SnO (Cmce), at 4 GPa
functional: r2SCAN+D3(BJ)
mean electron mass: 0.26 electron masses

KTaN2 (Fd-3m)
functional: DFT-r2SCAN
mean electron mass: 0.46 electron masses

AgAu3Bi4O8 (Imm2)
functional: DFT-r2SCAN
mean electron mass: 0.37 electron masses

LiLa2FeO6 (R-3), -3% biaxial strain in the (11-20) plane, other dimensions held
functional: DFT-HSE06
remark: not the ground state; doubtful
mean electron mass: 1.41 electron masses